Computed values

Crystal & System & Functional & Distance from the Sc atom to its nearest neighbour, C (charge 0) [Å] & Displacement of the Sc atom from the lattice site (charge 0) [Å] & Distance from the Sc atom to its nearest neighbour, C (charge -1) [Å] & Displacement of the Sc atom from the lattice site (charge -1) [Å] \\
\hline
3C-SiC & Sc incorporated on the Si sublattice & hybrid DFT (HSE06) & 2.10 & 0.11 & 2.10 & 0.01 \\